DFT results

We ran PBEsol on r²SCAN+rVV10 geometries on a shorted capacitor of wurtzite Al0.67Sc0.33N (0001) between Ti-ended TiN(111) electrodes (8 cation planes thick, ordered alloy with zigzag chains of the rarer cation, rock-salt TiN strained to fit the film, abrupt single-domain model, with Hf in place of all the outermost cations at its top interface, polarized toward the top interface) (remark: not checked against measurements; the electrode is strained by up to 5.6%) and found that its out-of-plane electric field in the film (negative when opposite to the polarization) is 1.9 MV/cm.